compound & symmetry & system & theory & γ_avg [J m⁻²] & mean surface stress (fxx + fyy)/2 (tension positive) [N/m] \\
\hline
trichromium silicide & Pm3̄n & (110) facet, outermost layer Si, subsurface Cr and, on the other side, outermost layer Cr, subsurface Cr and Cr & r2SCAN & 2.57 & -1.8 \\
Eu₅HSn₃ & I4/mcm & (001) facet, outermost layer 2 Eu, subsurface SnH and, on the other side, outermost layer EuSn₂, subsurface 2 Eu & r2SCAN & 0.91 & 0.7 \\
Al₁₂LaO₁₉ & P6₃mc & (0001) facet, outermost layer LaO₃, subsurface Al and, on the other side, outermost layer Al, subsurface 4 O, 3 Al and O & r2SCAN & 0.59 & 0.6 \\
hexagonal ditantalum nitride & P3̄1m & (101̄0) facet, outermost layer Ta₂N, subsurface Ta₂N & r2SCAN & 3.06 & 0.7 \\